First-principles data

- Ba4SrMn2O9 (P321, #150): r2SCAN+U and HSE06 elastic constant C11 152 GPa, elastic constant C12 64.7 GPa, elastic constant C13 47.4 GPa, elastic constant C33 227 GPa, elastic constant C44 39.4 GPa, elastic constant C14 0.1 GPa